Computed values

Task: estimate the DFT (PBE) result for a fluorine atom occupying an oxygen lattice site (FO) in tetragonal Cu2OSe in P-4m2, #115 (25% F).
Answer: density of states within about 0.4 eV of the Fermi level 0.416 states/eV per atom